* 4H-carborundum in P6_3mc, Sn_{C}, 4H, C(h) site, q = +1, S = 1/2: HSE06 (partly with r2SCAN force constants) + T-matrix (remark: not checked against measurements; the defect's scattering is probably a little low; a weak resonance can come from the cell's size; leaves out scattering by the defect's spin or reorientation; rough, as its electronic state depends on the k-points) frequency of resonant phonon scattering 3.5 THz